Simulation summary

rev-vdW-DF2 predicts that atomic O adsorbed on Rh(111) precovered with 2.5 Me-amd per nm² (1.57 nm² cell, Me-amd: N,N'-dimethylacetamidinate) has a minimum adsorbate–surface O–Rh distance of 2.01 angstrom.